| Formula | Space group | Theory | Calculated energy band gap [eV] |
|---|---|---|---|
| KRb2BP2 | I4/mmm | r2SCANh | 2.0 |